[DFT (PBEsol)] Cu₂HgPbSe₂Te₂ (space group C2): formation energy per atom = -0.12 eV atom⁻¹
[AM05] Tl₂ZnSnSe₄ (space group I4̄2m): formation energy per atom = -0.46 eV atom⁻¹
[PET-OMat-S (machine-learned potential)] Ce₂Cu₂Cd (space group Immm): formation energy per atom = -0.13 eV atom⁻¹
[DFT-LDA] VAu₅As (space group P4/mmm) (remark: not the ground state): formation energy per atom = 0.16 eV atom⁻¹
[r2SCAN meta-GGA] Na₂Rb₂TeSe (space group Imma) (remark: doubtful: it includes the strain energy of another functional's geometry): formation energy per atom = -1.17 eV atom⁻¹
[r2SCAN meta-GGA] K2GeBr4 (space group I4/mmm): formation energy per atom = -1.46 eV atom⁻¹
[SCAN+rVV10] NbZr₃SnO₁₀ (space group R3m) (remark: doubtful: it includes the strain energy of another functional's geometry): formation energy per atom = -3.18 eV atom⁻¹
[r2SCAN+SOC] Hf₄InGaC₂ (space group R3̄m) (remark: doubtful: it includes the strain energy of another functional's geometry): formation energy per atom = -0.84 eV atom⁻¹